{"formula": "Ga6AlN7", "sg": "R3m", "case": "Si substituting for N (site 1 of 7), 4.76% Si", "xc": "HSE06", "calculated highest occupied to lowest unoccupied eigenvalue gap [eV]": 0.000}